Q: What does r²SCAN give for the (0001) face of B1 Re3 (space group R$\bar{3}$c, No. 167)?
A: The work function is 5.31 eV.

Q: What does r²SCAN give for Ba1 Cs2 O8 W2 (space group C2/c, No. 15)?
A: The shear modulus is 15 GPa and the Young's modulus is 40 GPa.

Task: estimate the r2SCAN+U result for CuNi4O5 (space group C2/m).
Answer: bulk modulus 206 GPa

Q: What does r²SCAN give for Ac1 Zn2 (space group P6$_3$/mmc, No. 194)?
A: The largest atomic moment is 0.15 μB, the magnetisation is 0.12 T and the size of the spin polarisation at Fermi level is 6 %.

Q: What does AMSET without the carriers' screening of phonons (r2SCAN's bands fitted to HSE06's, with spin-orbit coupling) give for 2H-LiTaSe$_2$ (temperature: 300, bands: hse06, carriers: holes, doping: 19)?
A: The Seebeck coefficient with 10¹⁹ holes per cm³ at 300 K by AMSET is 308 μV/K, the peak power factor with holes at 300 K by AMSET is 17.8 μW/(cm K²), the peak power factor with holes at 300 K by AMSET along the best axis is 24.4 μW/(cm K²), the ratio of the best axis's peak power factor with holes at 300 K by AMSET to the worst axis's at that doping is 5.2 and the peak figure of merit with holes at 300 K for an assumed lattice is 0.42.

Task: estimate the PBEsol result for NiP2 (space group Pnnm).
Answer: phonon-limited resistivity at 300 K along the best direction 17.43 μΩ cm, ratio of the highest to the lowest resistivity by direction 1.24, phonon-limited resistivity at 77 K by Ziman's formula 1.78 μΩ cm, rise of the phonon-limited resistivity with temperature at 300 K 0.422 % per K, Drude lifetime of the electrons at 300 K 30.5 fs and plasma energy in PBEsol 2.83 eV

Task: estimate the r2SCAN+rVV10 result for Na$_5$(IO$_3$)$_4$F·2H$_2$O (space group I4, No. 79).
Answer: bulk modulus 19 GPa

Task: estimate the HSE06 result for B4 Be2 F4 H3 N5 (space group R3, No. 146) (remark: or more).
Answer: hole mass in HSE06, in the heaviest direction 50 mₑ

Task: estimate the r2SCAN+DMFT at 600 K with no U on the anions and a fixed double counting result for As3 Fe2 Na3 Rh1 (space group Pmmn, No. 59) (double counting: fixed, bands: r2scan, kelvin: 600, wavelength: 5000).
Answer: paramagnet's gap in DMFT's optics 0.0 eV, reflectance at 5000 nm by DMFT 68 %, absorption coefficient at 5000 nm by DMFT 14.8 per μm, weight of the conductivity under 0.5 eV by DMFT, as a share of the bands' 97 %, solar absorptance of a flat surface by DMFT 56 % and daylight transmittance of a metal's 10 nm film by DMFT 45 %

Task: estimate the r²SCAN result for the (301) face of B2 Nb2 Ta1 (space group P4/mbm, No. 127).
Answer: surface energy 3.36 J/m2

Task: estimate the r2SCAN+rVV10 result for Ba1 Cu2 Si1 Te4 (space group Cc, No. 9) (temperature: 300).
Answer: lattice thermal conductivity along c at 300 K by the Boltzmann equation in r2SCAN 0.90 W/(m K)

Task: estimate the DD-RSH-CAM with spin-orbit coupling result for Sr3Ti2Si(BO3)6 (space group P-1).
Answer: theoretical band gap 7.17 eV

Task: estimate the HSE06 result for Al6 As1 Ge2 Rb2 Sb3 (space group Pm, No. 6).
Answer: net magnetic moment 0.00 μB/atom

Task: estimate the r2SCAN's bands fitted to HSE06's (with spin-orbit coupling) result for Au1 Ga2 Li1 Te4 (space group I$\bar{4}$2m, No. 121) (temperature: 600, bands: hse06, doping: 19).
Answer: band gap of the bands used, in HSE06 with spin-orbit coupling, negative for an overlap 0.73 eV

Q: What does r²SCAN give for Al3 Au1 La1 (space group I4mm, No. 107)?
A: The net magnetic moment is 0.00 μB/atom.

Task: estimate the r²SCAN result for Co3 Lu2 Ni1 (space group P4$_3$32, No. 212).
Answer: volume 14.6 Å³/atom

Q: What does HSEsol give for Mg2 S3 Zn1 (space group Cmc2$_1$, No. 36)?
A: The formation energy is -1.37 eV/atom.

Q: What does r²SCAN give for O2 Pd1 Zn1 (space group P4$_2$/mmc, No. 131)?
A: The bulk modulus is 164 GPa.

Q: What does r2SCAN+rVV10 give for F30 Hf5 O2 Tl10 (space group P$\bar{1}$, No. 2)?
A: The formation energy is -2.94 eV/atom.

Q: What does PBEsol give for Al6 Mg5 O14 (space group C2/m, No. 12) (compare: mixture)?
A: The volume in PBEsol is 9.47 Å³ per atom and the formation energy in PBEsol is -2.947 eV per atom.

Q: What does HSE06+D3 give for Ag1 Cu1 H4 Na2 (space group Pmn2$_1$, No. 31)?
A: The volume is 11.3 Å³/atom.

Task: estimate the strained cells' stresses (r2SCAN+rVV10) result for Al1 In1 P2 (space group I$\bar{4}$2d, No. 122) (temperature: 300, bands: hse06, carriers: electrons, doping: 19).
Answer: longitudinal modulus, as AMSET was given it 137 GPa

Task: estimate the HSE06 result for Nb3 O6 Y1 (space group P6$_3$22, No. 182).
Answer: formation energy -2.87 eV/atom

Task: estimate the HSE06 result for CuPt-ordered InGaP2 (space group R3m).
Answer: theoretical least direct gap 1.48 eV, theoretical band gap with spin-orbit coupling 1.45 eV, density 4.45 g/cm³ and energy above competing phases 40 meV/atom
In experiments on InGaP2 (R3m), the band gap is 1.85 eV (CuPt-ordered, 298 K, ordered alloy, smallest gap observed).